Computed values

According to RPBE//rev-vdW-DF2, Rh(C2H4)2(acac)* on Rh(211) with 7.3 pre-adsorbed CO* per nm² (1.78 nm² cell, acac: acetylacetonate) (remark: the same calculation in rev-vdW-DF2 missed its lab check on clean surfaces; it binds differently on the clean surface) has a ΔΔE_ads vs. clean surface (positive = weaker binding) of 1.18 eV.
At the rev-vdW-DF2 level, Si3H8* on CO-precovered Ni-terminated δ-Ni2Si(100) (cell axes ordered b < a < c, 5.7 CO per nm²) (simulation cell of 1.05 nm² in the surface plane) (remark: this method missed its lab check on clean surfaces; the layer rearranges into a higher form than its reference, and a lower one may exist; it may split as it lands; an adsorbate has partly split) shows a ΔΔE_ads vs. clean surface (positive = weaker binding) of 2.05 eV.
According to optB88-vdW//rev-vdW-DF2, adsorbed MoCl4 on Mo(110) with preadsorbed NH at 10.7 per nm² (simulation cell of 1.12 nm² in the surface plane) (remark: the same calculation in rev-vdW-DF2 missed its lab check on clean surfaces; an adsorbed state may be short-lived; it may split as it lands) has a ΔΔE_ads vs. clean surface (positive = weaker binding) of 2.59 eV.
According to optB88-vdW//rev-vdW-DF2, adsorbed C2H5 on chd-precovered (1.9 nm⁻²) Ru(0001) (1.59 nm² cell, chd: 1,3-cyclohexadiene) (remark: the same calculation in rev-vdW-DF2 missed its lab check on clean surfaces; the clean surface's cell may differ in width) has a ΔΔE_ads vs. clean surface (positive = weaker binding) of 0.12 eV.